DFT results

Within HISS, near-interface C_Si in SiO2/4H-SiC (polar faces) (4H-SiC(000-1)/SiO2, C face, interface 2, 1.4 Å inside the SiC, site coordination 4 C) (remark: one site in one model; one charge is only metastable; the same calculation in HSE06 missed its lab check) is found to have a transition level above valence band of 4H-SiC (0/-1) of 3.95 eV.